CdHgTe₂ [P4/mmm, no. 123]; PET-OMat-S (machine-learned potential); energy relative to the composition-weighted average of CdTe and HgTe in their Fm3̄m forms -0.138 meV per atom